DFT results

According to PBEsol, molybdenum as a solute on the (111) face of cubic rhodium [Fm-3m] (unreconstructed, with the B step (close-packed, with a triangular microfacet), on the vicinal (332) surface with terraces 12.3 Å wide, one Mo per 8.0 Å of step, with Mo as an adatom on the terrace, in an fcc hollow) (remark: not checked against measurements; on a coarse k-mesh) has a relative energy ΔE with respect to the preferred terrace adatom site of 0.19 eV. At the PBEsol level, germanium as a solute on the (111) face of cubic copper [Fm-3m] (unreconstructed, with the B step (close-packed, with a triangular microfacet), on the vicinal (332) surface with terraces 11.7 Å wide, one Ge per 7.6 Å of step, with Ge as an adatom on the terrace, in an fcc hollow) (remark: not checked against measurements; on a coarse k-mesh) shows a relative energy ΔE with respect to the preferred terrace adatom site of 0.00 eV. At the PBEsol level, silicon as a solute on the (111) face of cubic cobalt [Fm-3m] (unreconstructed, with the B step (close-packed, with a triangular microfacet), on the vicinal (332) surface with terraces 11.3 Å wide, one Si per 7.3 Å of step, with Si as an adatom on the terrace, in an fcc hollow) (remark: not checked against measurements; on a coarse k-mesh) shows a relative energy ΔE with respect to the preferred terrace adatom site of 0.04 eV.